When AlIn in P4/mmm, no. 123 is calculated with GGA-PBE, the electronic density of states near the Fermi level (within about 0.4 eV) is 0.424 states/eV per atom and the mixing enthalpy (reference states: In and Al, both in space group I4/mmm) is 187.2 meV per atom.

When Fe substituting for W in NbWS2Te2 in P-6m2 (1 in 4) is calculated with rev-vdW-DF2, the electronic density of states near the Fermi level (within about 0.4 eV) is 0.523 states/eV per atom, the degree of spin polarisation around EF is 9.25 %, the cell spin magnetic moment is 0.566 μ_B and the maximum spin magnetic moment on a single atom is 0.671 μ_B.

We ran GGA-PBEsol on rammelsbergite (nickel diarsenide) and found that its electronic density of states near the Fermi level (within about 0.4 eV) is 0.368 states/eV per atom.

We ran GGA-PBEsol on LuCu5 in F-43m and found that its electronic density of states near the Fermi level (within about 0.4 eV) is 0.491 states/eV per atom.